Crystal & Space group & Case & Theory & Remark & Energy of formation [eV/atom] & expt. \\
\hline
GeSi3 & P3m1 & - & DFT-PBEsol & - & 0.0 & - \\
rock-salt PbTe & - & - & DFT-PBEsol & - & -0.4 & formation enthalpy -68 kJ/mol (cubic) \\
AlCrTaC & P$\bar{3}$m1 & - & DFT-r2SCAN & - & -0.3 & - \\
MoSn2S6 & R-3 & - & DFT (LDA) & - & -0.6 & - \\
LuGaAl2O6 & R3 & - & DFT-PBEsol & doubtful: it includes the strain energy of another functional's geometry & -2.8 & - \\
NiCsCl$_{3}$ & P6$_{3}$/mmc & - & DFT-r2SCAN & - & -1.6 & - \\
SnPbCl$_{4}$ & Pmn2$_{1}$ & - & optB88-vdW & - & -1.4 & - \\
Ta$_{2}$O$_{5}$ & Cm & - & DFT-PBE & doubtful: it includes the strain energy of another functional's geometry & -2.9 & Ta2O5 (phase not stated): formation enthalpy -489 kcal/mol (298 K) \\
Co3Au & Pm-3m & - & LAK & doubtful: it includes the strain energy of another functional's geometry & 0.2 & - \\
ReMoS2Se2 & C2/m & - & DFT-PBEsol & doubtful: it includes the strain energy of another functional's geometry & -0.5 & - \\
FeB-type HfSi & Pnma & - & SCAN & doubtful: it includes the strain energy of another functional's geometry & -0.8 & formation enthalpy -142 kJ/mol (298 K) \\
ordered AlAs$_{0.25}$P$_{0.75}$ & Pm & - & DFT-PBE & - & -0.3 & - \\
MgBiSbO6 & P42nm & - & DFT (LDA) & doubtful: it includes the strain energy of another functional's geometry & -1.9 & - \\
WTa & Cmmm & - & DFT-r2SCAN & - & -0.1 & - \\
ordered NiGe$_{0.5}$Si$_{0.5}$ & P2$_{1}$ & - & DFT-PBE & doubtful: it includes the strain energy of another functional's geometry & -0.3 & - \\
Ga$_{3}$AlP$_{2}$Br$_{2}$ & - & 2D sheet & SevenNet-l3i5 (machine-learned potential) & - & -0.4 & - \\